According to DFT-r2SCAN, a Ga atom (bonded to 4 O; 3.82 Å from the defect) at interstitial H (charge +1; as a hydroxyl; nearest metals Ga at 2.4 Å, Zn at 2.6 Å, Ga at 2.6 Å, In at 2.7 Å and In at 2.7 Å) in amorphous InGaZnO4 generated with a cooling rate of 270 K/ps (remark: such values missed their lab check; a learned potential made the glass) has a NQCC C_Q for Ga-71 of 15.5 MHz and a quadrupole asymmetry parameter η of 0.64.